Ta3NbO10 in Pm, no. 6, pressure: 20 GPa by GLLB-SC => theoretical band gap E_g 4.50 eV
BaPbSn2O6 in Amm2, no. 38 by LAK => electron effective mass 0.26 m0
W3MoSe7Te in P3m1, no. 156 by GFN1-xTB (tight binding) => average volume per atom 19.1 Å³ per atom
Ca5OSe4 in I4/mmm, no. 139 by PBE+D2 => theoretical band gap E_g 1.71 eV
Ti2NP in R-3m, no. 166 by RPBE => average volume per atom 12.6 Å³ per atom
HFeS2 in Cmcm, no. 63 by DFT (PBEsol) => magnetization M 0.15 Bohr magnetons per atom
Mg2PbBr6, sheet by PW91 => theoretical band gap E_g 3.40 eV
TaNb4CN4 in Amm2, no. 38 by DFT (r2SCAN) => average volume per atom 11.0 Å³ per atom